We ran r²SCAN+rVV10 on the (110) surface of BaAs3 in C2/m (ending in As over Ba) and found that its tensile surface stress τ averaged over in-plane directions is 0.8 N/m.
When the (W_{Hf} + Ga_{Hf}) complex in HZO in Pc (alloy with ordered site occupancy) is calculated with DFT-HSE06 (remark: a level of Ga_Hf–W_Hf may be missing; shallow levels aren't counted), the highest stable charge state q_max is 2 e.
When the neutral V_{Pd} defect in AgPd4Sc5 in P4/mmm (Wyck. 2h, x/a = 0.5, y/b = 0.5, z/c = 0.1, Pd-rich chemical potentials) is calculated with DFT-r2SCAN, the unrelaxed defect formation energy is 2.23 eV and the change in total magnetic moment is 0.0 μ_B.
When the (11-20) face of sodium peroxide in P-62m (terminated by Na over 2 Na and 6 O, from the bulk band edges) is calculated with DFT-HSE06, the electron affinity (EA) is -1.04 eV.
We ran r²SCAN+rVV10 on the (0001) face of SnCdAsP in R3m (terminated by Cd over P and, on the other side, terminated by As over Sn) and found that its mean surface excess energy per unit area is 0.46 J/m² and its average tensile surface stress (τ_11 + τ_22)/2 is 0.1 N/m.
When the (1 1 1) face of CuPtNiSc in Pmmm (terminated by CuPtNiSc over CuPtNiSc) is calculated with DFT-r2SCAN, the surface energy is 1.65 J/m².
When the Te_{Cd} defect in Cd3HgTe4 in P-4m2 (Wyck. 2f, x/a = 0.5, y/b = 0.5, z/c = 0.25) is calculated with r²SCAN+rVV10 with HSE06 band edges (remark: further charges may be stable), the E_ZPL (electron capture, initial charge +1) is 0.79 eV, the Franck-Condon shift d_FC for capture of an electron by a center of charge +1 is 0.43 eV, the average phonon energy for electron capture in charge state +1 is 12 meV, the S (Huang–Rhys, lower bound) for e⁻ capture at q = +1 is 34.5, the classical barrier for electron capture by multiphonon emission at a center of charge +1 is 0.08 eV and the vertical emission energy for radiative electron capture by the +1 state is 0.36 eV.
When the (001) surface of Cd2SnGeP4 in I-4 (ending in half a plane of P over CdSn, from the bulk band edges) is calculated with DFT-r2SCAN, the IP is 5.38 eV.
We ran DFT-r2SCAN on the (1 0 0) face of AlInCu2Se3S in P1 (terminated by Cu over Se, from the bulk band edges) and found that its IP is 5.25 eV.
We ran DFT-HSE06 on the (1 0 0) face of Cd2HgS3 in Cmc2_1 (terminated by CdS over HgS, from the bulk band edges) and found that its IP is 6.38 eV.
We ran DFT-r2SCAN on vacancy-mediated Li self-diffusion in lithium chloride (rock-salt, -1 charge state) and found that its migration barrier for a nearest-neighbor hop of 3.61 Å is 0.44 eV.
When the (001) surface of Cu3GaAl2Se6 in C2 (ending in CuAlSe2 over CuGaSe2, CuAlSe2 and CuAlSe2 and, on the other side, ending in CuGaSe2 over CuAlSe2 and CuAlSe2) is calculated with DFT-r2SCAN, the mean surface excess energy per unit area is 0.45 J/m² and the average tensile surface stress (τ_11 + τ_22)/2 is 0.5 N/m.
When the (100) surface of calcium ferrite-type MgAl2O4 in Pnma (ending in O over Al) is calculated with DFT-r2SCAN, the surface energy is 1.50 J/m². Experiment gives MgAl2O4 (spinel, Fd-3m) a mean surface energy of 1.8 J/m² (surface enthalpy, derived indirectly, oxide melt solution calorimetry).
We ran r²SCAN+U on vanadium dioxide in Pca2_1 and found that its formation energy is -2.46 eV atom⁻¹. When VO2 (monoclinic, P21/c) is measured, the formation enthalpy is -718 kJ/mol (298 K).
We ran DFT-HSE06 on the (0001) face of Na2BaMgP2O8 in P-3 (terminated by half a layer of Ba over O, from the bulk band edges) and found that its IP is 6.32 eV.
When the (001) surface of ErAsTe in Pnma (ending in Er over Te) is calculated with DFT-r2SCAN, the displacement of surface erbium atoms away from the middle of the slab is -0.40 Å.
We ran DFT-r2SCAN on the (0 0 1) face of NiTaGe in Pnma (terminated by Ni over Ge) and found that its displacement of surface nickel atoms away from the middle of the slab is -0.17 Å.
We ran r²SCAN+U on the (10-10) face of MoCr2Sr3O9 in P-3m1 (terminated by half a layer of O over SrCrO, 2 O and SrMoO) and found that its surface energy is 1.29 J/m².
We ran DFT-HSE06 on the (Cd_{Ga} + C_{N}) complex in wurtzite gallium nitride (remark: C_N–Cd_Ga(+4) may not be converged; the host may rearrange around C_N(+3)) and found that its E_b (isolated defects minus complex) for p-type limit, E_F = E_v is 4.56 eV.
When the (1 0 0) face of Ni2Ge3O8 in C2/m (terminated by Ni over 2 O, from the bulk band edges) is calculated with DFT-HSE06, the electron affinity (EA) is 2.32 eV.
When a random alloy of AgInTe1.5Se0.5 in I-42d is calculated with r²SCAN+rVV10, the formation energy is -0.36 eV atom⁻¹.
When the neutral V_{W} defect in WBa2O3F4 in Cc (W-rich) is calculated with DFT-r2SCAN, the change in total magnetic moment is 0.0 μ_B.
We ran DFT-r2SCAN on the (1 0 0) face of AlInN2 in Pmc2_1 (terminated by AlN over InN and, on the other side, terminated by InN over AlN) and found that its mean surface excess energy per unit area is 1.83 J/m², its empty surface state depth below E_C is 0.16 eV and its average tensile surface stress (τ_11 + τ_22)/2 is -0.5 N/m.
We ran DFT-r2SCAN on a dilute Rh solute in trigonal V6C5 (remark: it replaces V; with a chemical potential of -1.21 eV for the replaced atom) and found that its enthalpy of solution from the pure element is 1.67 eV.